As substituting for Si at the coincidence interface of tetragonal MoSi2(110) with Si-terminated 3C-SiC(111) (areal solute density 1/0.71 nm⁻², commensurate 4:9 surface cells, θ = 0.1°, ε(SiC) = -2%, -2.3%) was studied in PBEsol (remark: the same calculation in r2SCAN missed its lab check; an idealized interface, with no sites tried inside the SiC), where its Rice-Wang strengthening energy per solute atom (positive = strengthening, negative = embrittling), solute remaining on the MoSi$_2$ surface equals -0.09 eV.
Cu (fcc) sigma-9 (114)[1$\bar{1}$0] symmetric tilt boundary containing O (one segregated atom for every 1.08 nm² of boundary) was studied in r²SCAN (remark: only its sign was checked against measurements), where its change in ideal work of separation per segregant atom, Rice-Wang thermodynamic model, segregant at its most favourable site on either fracture surface (negative if embrittling) equals -1.44 eV and its change in work of separation per unit area (solute at its most stable site on either fracture surface) equals -0.21 J/m2.
Within RPBE, O_i at the (101) twin in C54 TiSi$_2$ (boundary solute density of one atom per 0.80 nm², a, b and c assigned from shortest to longest axis) (remark: not checked against measurements) is found to have a change in ideal work of separation per segregant atom, Rice-Wang thermodynamic model, segregant at its most favourable site on either fracture surface (negative if embrittling) of -2.87 eV.
Within PBEsol, oxygen at the coincidence-lattice interface of rhodium (111) with the (0001) face of β-phase Si$_3$N$_4$ (areal solute density 1/1.56 nm⁻², commensurate 25:3 surface cells, θ = 30°, ε(Si$_3$N$_4$) = 2%, 2%) (remark: the same calculation in r2SCAN missed its lab check; an idealized interface, with no sites tried inside the Si3N4; includes a transfer of charge that parted faces wouldn't have) is found to have a Rice-Wang strengthening energy per solute atom (positive = strengthening, negative = embrittling), solute remaining on the Si$_3$N$_4$ surface of 0.16 eV.
Within PBEsol, N at the Σ3 (112)[1-10] symmetric tilt grain boundary in bcc Mo (one solute atom per 0.73 nm²) (remark: only its sign in r2SCAN was checked against measurements) is found to have a change in ideal work of separation per segregant atom, Rice-Wang thermodynamic model, segregant at its most favourable site on either fracture surface (negative if embrittling) of -0.51 eV.
Within RPBE+D4, H at the coincidence interface of Ir(111) with two sheets of graphene (one solute atom per 0.83 nm², matched at 13:16 surface cells, rotated by 13.9°, graphene strained by -0.5% and -0.5%) (remark: the same calculation in r2SCAN missed its lab check; an idealized interface, with no sites tried inside the graphene) is found to have a Rice-Wang cohesion enhancement per segregant atom on the graphene fracture face (negative values indicate embrittlement) of 1.94 eV.
Ir-substituting Co at the [001] symmetric tilt Σ5 (310) grain boundary in CsCl-type IrAl (one segregated atom for every 0.85 nm² of boundary) was studied in r²SCAN (remark: not checked against measurements), where its change in ideal work of separation per segregant atom, Rice-Wang thermodynamic model, segregant at its most favourable site on either fracture surface (negative if embrittling) equals 0.13 eV, its change in work of separation per unit area (solute at its most stable site on either fracture surface) equals 0.02 J/m2 and its surface segregation energy from a substitutional site in bulk IrAl, solute at its most stable site on either fracture surface (negative if bound) equals 0.48 eV.
Al at the coincidence interface of Rh(111) with Ti-terminated TiN(111) (one solute atom per 1.00 nm², matched at 16:13 surface cells, rotated by 13.9°, TiN strained by -0.4% and -0.4%) was studied in PBEsol (remark: the same calculation in r2SCAN missed its lab check; an idealized interface, with no sites tried inside the TiN; the conductor would break within itself first), where its Rice-Wang strengthening energy per solute atom (positive = strengthening, negative = embrittling), solute remaining on the TiN surface equals 1.89 eV.
Al substituting for Co at the coincidence interface of Si-terminated CoSi2(111) with Ti(0001) (solute coverage 1 atom per 0.86 nm², 7:12 coincidence cell, 10.9° rotation, Ti strained -2.2% and -2.2%) was studied in PBEsol (remark: the same calculation in r2SCAN missed its lab check; an idealized interface, with no sites tried inside the Ti; the partner has distorted; the fracture surfaces are metastable; the interface was relaxed in a higher electronic state; the conductor would break within itself first), where its ΔW$_{sep}$ per solute atom (Rice-Wang), solute on the Ti fracture surface, negative for embrittlement equals -1.47 eV.
Within PBEsol, interstitial B at the coincidence interface of C54 TiSi2(001) with Ta-terminated WC-type TaN(0001) (one solute atom per 1.38 nm², matched at 7:19 surface cells, rotated by 4.2°, TaN strained by -1.2% and -1.8%, with a the shortest axis and c the longest) (remark: the same calculation in r2SCAN missed its lab check; an idealized interface, with no sites tried inside the TaN; the conductor would break within itself first) is found to have a Rice-Wang strengthening energy per solute atom (positive = strengthening, negative = embrittling), solute remaining on the TiSi$_2$ surface of 0.19 eV.
Within r²SCAN, O at the coincidence interface of Cu(111) with β-Si3N4(0001) (one solute atom per 0.50 nm², matched at 9:1 surface cells, rotated by 0°, Si3N4 strained by -0.3% and -0.3%) (remark: this method missed its lab check; an idealized interface, with no sites tried inside the Si3N4; the conductor would break within itself first; the fracture surfaces are metastable; includes a transfer of charge that parted faces wouldn't have) is found to have a Rice-Wang strengthening energy per solute atom (positive = strengthening, negative = embrittling), solute remaining on the Si$_3$N$_4$ surface of 2.10 eV and a segregation-induced change in W$_{sep}$ per unit area (solute staying on the Si$_3$N$_4$ fracture surface) of 0.68 J/m2.
MnP-type NiSi with As substituted on Si sites at the (111) twin boundary (one segregated atom for every 1.14 nm² of boundary) was studied in r²SCAN (remark: not checked against measurements; the cut leaves faces that lie above the crystal's plain ones), where its Rice-Wang change in work of separation per solute atom, solute left in its as-cleaved position (negative if embrittling) equals -0.64 eV, its areal change in separation energy caused by the solute, with no solute rearrangement to other sites on the fracture surface equals -0.09 J/m2 and its E(solute at its as-cleaved free-surface site) − E(solute substituted in bulk NiSi) equals -0.95 eV.
interstitial H at the coincidence interface of B20 CoSi(001) with Ru(0001) (solute coverage 1 atom per 0.96 nm², 5:15 coincidence cell, 11.6° rotation, Ru strained 2.5% and -1.4%) was studied in r²SCAN (remark: this method missed its lab check; an idealized interface, with no sites tried inside the Ru; the host has moments that may be an artifact; the interface was relaxed in a higher electronic state; the conductor would break within itself first), where its ΔW$_{sep}$ per solute atom (Rice-Wang), solute on the Ru fracture surface, negative for embrittlement equals -0.78 eV and its change in work of separation per unit area (solute on the Ru fracture surface) equals -0.13 J/m2.
Within r²SCAN, O at the coincidence interface of Cu(111) with bcc Ta(110) (solute coverage 1 atom per 0.78 nm², 14:10 coincidence cell, 10.2° rotation, Ta strained 3.1% and -2.7%) (remark: this method missed its lab check; an idealized interface, with no sites tried inside the Ta; the conductor would break within itself first) is found to have a ΔW$_{sep}$ per solute atom (Rice-Wang), solute on the Ta fracture surface, negative for embrittlement of -0.96 eV and a change in work of separation per unit area (solute on the Ta fracture surface) of -0.20 J/m2.
Ti at the symmetric [1$\bar{2}$10] tilt grain boundary with (10$\bar{1}$1) boundary plane in hcp Ru (one segregated atom for every 0.66 nm² of boundary) was studied in r²SCAN (remark: only its sign was checked against measurements), where its Rice-Wang change in work of separation per solute atom, solute left in its as-cleaved position (negative if embrittling) equals 0.04 eV and its areal change in separation energy caused by the solute, with no solute rearrangement to other sites on the fracture surface equals 0.01 J/m2.
Within RPBE, Sb substituting for Si at the Σ11 (113)[1-10] symmetric tilt grain boundary in fluorite NiSi2 (one solute atom per 0.72 nm²) (remark: not checked against measurements) is found to have a Rice-Wang change in work of separation per solute atom, solute left in its as-cleaved position (negative if embrittling) of -0.53 eV.
Within r²SCAN, B at the coincidence interface of Ir(111) with bcc Ta(110) (solute coverage 1 atom per 0.77 nm², 6:5 coincidence cell, 19.5° rotation, Ta strained 0.8% and -1.3%) (remark: this method missed its lab check; an idealized interface, with no sites tried inside the Ta; the conductor would break within itself first) is found to have a ΔW$_{sep}$ per solute atom (Rice-Wang), solute on the Ir fracture surface, negative for embrittlement of -0.73 eV and a change in work of separation per unit area (solute on the Ir fracture surface) of -0.15 J/m2.
S substituting for Co at the coincidence interface of Si-terminated CoSi2(111) with N-terminated wurtzite AlN(000-1) (one solute atom per 1.10 nm², matched at 9:13 surface cells, rotated by 13.9°, AlN strained by 0.7% and 0.7%) was studied in RPBE (remark: the same calculation in r2SCAN missed its lab check; an idealized interface, with no sites tried inside the AlN; the conductor would break within itself first), where its Rice-Wang strengthening energy per solute atom (positive = strengthening, negative = embrittling), solute remaining on the CoSi$_2$ surface equals -1.43 eV.
interstitial C at the metastable form of the coincidence interface of C54 TiSi2(001) with N-terminated wurtzite AlN(000-1) (one solute in every 0.79 nm², 4:9 surface cells coincident, 0.1° twist, AlN lattice strained by 2.5% and 1.9%, axes ordered from a (shortest) to c (longest)) was studied in RPBE (remark: the same calculation in r2SCAN missed its lab check; an idealized interface, with no sites tried inside the AlN; the clean interface may be only metastable; the fracture surfaces are metastable; the conductor would break within itself first; includes a transfer of charge that parted faces wouldn't have), where its Rice-Wang strengthening energy per solute atom (positive = strengthening, negative = embrittling), solute remaining on the AlN surface equals -1.41 eV.
Within RPBE, Al at the coincidence interface of Rh(111) with bcc Ta(110) (one solute atom per 0.75 nm², matched at 6:5 surface cells, rotated by 19.5°, Ta strained by -0.4% and -2.4%) (remark: the same calculation in r2SCAN missed its lab check; an idealized interface, with no sites tried inside the Ta; the conductor would break within itself first) is found to have a ΔW$_{sep}$ per solute atom (Rice-Wang), solute on the Ta fracture surface, negative for embrittlement of 1.85 eV.
Within r²SCAN, interstitial O at the Σ5 (310)[001] symmetric tilt grain boundary in θ-CuAl2 (one segregated atom for every 0.91 nm² of boundary) (remark: not checked against measurements) is found to have a change in ideal work of separation per segregant atom, Rice-Wang thermodynamic model, segregant at its most favourable site on either fracture surface (negative if embrittling) of -0.06 eV, a change in work of separation per unit area (solute at its most stable site on either fracture surface) of -0.01 J/m2 and an E$_{seg}$^FS (interstitial in bulk CuAl$_2$ → lowest-energy site on either fracture surface, negative = bound) of -0.24 eV.
Within PBEsol, Cu at the Ir Σ11 (113) symmetric tilt GB with [1$\bar{1}$0] tilt axis (fcc) (one segregated atom for every 0.86 nm² of boundary) (remark: only its sign in r2SCAN was checked against measurements) is found to have a Rice-Wang change in work of separation per solute atom, solute left in its as-cleaved position (negative if embrittling) of -0.63 eV.
Within r²SCAN, interstitial H at the Si-terminated CoSi$_2$(111)–Ta-terminated WC-type TaN(0001) coincidence boundary (areal solute density 1/0.86 nm⁻², commensurate 7:12 surface cells, θ = 10.9°, ε(TaN) = -2.2%, -2.2%) (remark: this method missed its lab check; an idealized interface, with no sites tried inside the TaN; the conductor would break within itself first) is found to have a Rice-Wang strengthening energy per solute atom (positive = strengthening, negative = embrittling), solute remaining on the CoSi$_2$ surface of -0.18 eV and a segregation-induced change in W$_{sep}$ per unit area (solute staying on the CoSi$_2$ fracture surface) of -0.03 J/m2.
Cl substituting for Al at the coincidence interface of Al3Sc(111) with Si-terminated 3C-SiC(111) (areal solute density 1/1.16 nm⁻², commensurate 4:13 surface cells, θ = 13.9°, ε(SiC) = 4.1%, 4.1%) was studied in PBEsol (remark: the same calculation in r2SCAN missed its lab check; an idealized interface, with no sites tried inside the SiC; the conductor would break within itself first), where its Rice-Wang strengthening energy per solute atom (positive = strengthening, negative = embrittling), solute remaining on the Al$_3$Sc surface equals -1.49 eV.